Computed values

Ga3PAs2 in P3m1 | PBE0@PBE | calculated E_gap: 2.35 eV
In3P2As in P3m1, (11-20) surface, 6.4 Å film | B3LYP | calculated E_gap: 1.66 eV